DFT results

According to r²SCAN ΔSCF, an O atom (neighbours Ga at 1.87 Å (which has 4 O), In at 2.15 Å (5 O), In at 2.26 Å (5 O), In at 2.27 Å (5 O); 2.49 Å from the defect) at interstitial H (charge -1; as H on metal; nearest metals In at 1.9 Å, In at 2.1 Å, In at 2.8 Å, In at 2.8 Å and Zn at 2.9 Å) in amorphous InGaZnO4 of low density (4.75 g/cm³) (remark: not checked against measurements; a learned potential made the glass; the structure isn't a minimum in HSE06; usually not the lowest form at this charge; without the cell's charged background, about 0.2 eV higher per unit of positive charge) has a ΔBE(O 1s) relative to the O mean in the defect-free film of 0.01 eV.
At the hybrid DFT (HSE06) level, free-standing 1T-PtS2 monolayer with As at the S site (remark: such values missed their lab check) shows an ε(+1/0) − Ev of 0.11 eV, an Ec − ε(+1/0) of 2.58 eV, an ε(+1/0) − E_vac of -6.91 eV, an ε(0/-1) − Ev of 1.25 eV, an Ec − ε(0/-1) of 1.44 eV and an ε(0/-1) − E_vac of -5.77 eV.